Simulation summary

an isolated ZnO(0001) slab of 10 cation planes built from the P6_3mc wurtzite phase (2×2 cell, with 2 × (F⁻ added on the positive face and H⁺ added on the negative face) per 36 Å² cell) was studied in PBEsol on r²SCAN+rVV10 geometries (remark: not checked against measurements; sensitive to the arrangement of H), where its vacuum level offset ΔE_vac (positive polar face minus negative polar face) equals 2.47 eV.

Within PBEsol on r²SCAN+rVV10 geometries, a vacuum-separated ZrO2 (101) slab containing 8 cation planes and constructed from the non-centrosymmetric orthorhombic structure (space group Pca2_1) (polar axis c, with 1 H2O taken up on each face per 37 Å² cell) (remark: not checked against measurements; it may have no barrier to the lower form; sensitive to the arrangement of H; only metastable) is found to have a vacuum level offset ΔE_vac (positive polar face minus negative polar face) of -1.45 eV.